Calculated properties

formula  space group  method  remark  result
ordered W0.5Mo0.5Ge  P-6m2  GGA-PBEsol  -  C13 196.0 GPa; C33 348.1 GPa; C44 194.3 GPa; Poisson's ratio (Voigt–Reuss–Hill average) 0.285; longitudinal wave velocity of the polycrystalline aggregate 5.493 km s⁻¹; transverse elastic wave velocity in the polycrystal 3.011 km s⁻¹
MnNi6Sb  P-6m2  GGA-PBEsol  not the ground state  C13 125.8 GPa; C33 346.3 GPa; C44 61.24 GPa; largest local magnetic moment (spin contribution) 3.381 μ_B; Poisson's ratio (Voigt–Reuss–Hill average) 0.329
ScCrO4  I41/amd  GGA-PBEsol  -  C13 113.8 GPa; C33 314.5 GPa; C44 43.91 GPa; largest local magnetic moment (spin contribution) 0.764 μ_B; Poisson's ratio (Voigt–Reuss–Hill average) 0.355; longitudinal wave velocity of the polycrystalline aggregate 7.640 km s⁻¹
Fe7Co2  P-3m1  r²SCAN  -  C13 110.7 GPa; C33 381.0 GPa; C44 92.46 GPa; largest local magnetic moment (spin contribution) 2.880 μ_B; Poisson's ratio (Voigt–Reuss–Hill average) 0.283; longitudinal wave velocity of the polycrystalline aggregate 6.340 km s⁻¹
MgCd4Se2Te3  R3m  GGA-PBEsol  -  C13 30.36 GPa; C33 70.13 GPa; C44 11.63 GPa; Poisson's ratio (Voigt–Reuss–Hill average) 0.356; longitudinal wave velocity of the polycrystalline aggregate 3.401 km s⁻¹; transverse elastic wave velocity in the polycrystal 1.606 km s⁻¹
TiCo5Al4  P4/mmm  GGA-PBEsol  -  C13 136.4 GPa; C33 314.4 GPa; C44 128.8 GPa; largest local magnetic moment (spin contribution) 0.205 μ_B; Poisson's ratio (Voigt–Reuss–Hill average) 0.286; longitudinal wave velocity of the polycrystalline aggregate 7.037 km s⁻¹
PdCuZnAl  P4mm  GGA-PBEsol  -  C13 135.2 GPa; C33 191.5 GPa; C44 89.83 GPa; Poisson's ratio (Voigt–Reuss–Hill average) 0.366